Computed values

Task: estimate the DFT-r2SCAN result for CuAgAl in P21/m.
Answer: bandwidth of hyperbolic dispersion 0.00 eV and absorptive part ε2 of the interband dielectric function averaged from 800 to 2500 nm 26